Simulation summary

Q: What does DFT-r2SCAN give for zirconium-site magnesium in rock-salt zirconium nitride in Fm-3m, cubic (remark: not checked against measurements)?
A: The relaxation volume ΔV_rel is -2.8 Å^3, the formation energy sensitivity to equibiaxial tensile strain in the (001) plane, ∂E_form/∂ε is 72 meV/% and the formation energy change per unit tensile strain under [100] uniaxial stress is 30 meV/%.